{"compound": "orthorhombic ordered Hf₀.₅Zr₀.₅AsTe", "space_group": "Imm2", "method": "DFT-r2SCAN", "solar-weighted absorptance of an optically thick sample [%]": 56, "fraction of daylight transmitted by a 10-nm-thick film [%]": 36, "width of the hyperbolic region [eV]": 0.00, "interband ε2 averaged over 800–2500 nm": 20}